BaZnCu2P2 [P-3m1, trigonal]
functional: PBEsol
N(E) within ~0.2 eV of E_F: 0.119 states/eV per atom

uranium trisilicide (USi3) [Pm-3m, cubic], +1% biaxial strain parallel to (001)
functional: r2SCAN+rVV10
N(E) within ~0.2 eV of E_F: 0.685 states/eV per atom
Fermi velocity averaged over the Fermi surface: 4.569 10⁵ m/s
E_strain: 2.670 meV/atom
direction-averaged in-plane stress σ_ip (positive for tension): 2.654 GPa